substitutional C on the Si site near the interface of nitrided SiO2 on 4H-SiC(11-20), 0.9 Å into the 4H-SiC from interface 1, at a site bonded to 1 C + 2 N + 1 O by HSE06 (remark: one site in one model) -> net spin moment (charge state -2) 0.00 μB, length of the C atom's shortest bond, to N (charge state -2) 1.514 Å, intrinsic atomic orbital (IAO) charge of the C atom (charge state -2) -0.07 e